Formula; Symmetry; System; observed; Functional; Result
stannite Cu2ZnGeS4; I-42m; -; band gap 2.25 eV (stannite, 300 K, direct); HISS; calculated energy band gap 2.16 eV
ordered Sr0.2Ca0.8O; #12; (001) biaxial strain, ε∥ = +1.6%, ε⊥ = 0; -; MACE-MPA-0 (machine-learned potential); "E_strain 5.678 meV/atom; direction-averaged in-plane stress σip (positive for tension) 3.657 GPa"
tetragonal silver indium sulfide; -; -4.5% biaxial strain parallel to (001); -; DFT-r2SCAN; strain perpendicular to the (001) plane 6.674 %
BaMnZnF6; #149; -; -; DFT-PBEsol; net spin moment 0.56 μB per atom